Task: estimate the PW91 result for indium nitride (InN) (#187).
Answer: DOS near E_F (about ±0.2 eV) 0.183 states/eV per atom, mean Fermi velocity ⟨v_F⟩ 3.995 10⁵ m/s and energy difference ΔE with respect to the wurtzite phase 576.5 meV atom⁻¹

Q: What does DFT-PBEsol give for TaNbGe2Si4 (Pmmm) (at 2.5 GPa)?
A: The DOS near E_F (about ±0.2 eV) is 0.395 states/eV per atom.

Task: estimate the DFT-PBEsol result for LaFe2P2 (I4/mmm).
Answer: DOS near E_F (about ±0.2 eV) 0.747 states/eV per atom

Q: What does PET-OMat-S+D3(BJ) (machine-learned potential) give for epsilon-cobalt monosilicide (-4.5% biaxial strain in the (001) plane, other dimensions held)?
A: The lowest zone-center optical phonon frequency (negative if imaginary) is 228.5 cm⁻¹.